Simulation summary

Task: estimate the r2SCAN+rVV10 result for Sr2Mn2OTe2F2 [I4/mmm] (-1.5% axial strain in the [110] direction).
Answer: calculated energy band gap 1.08 eV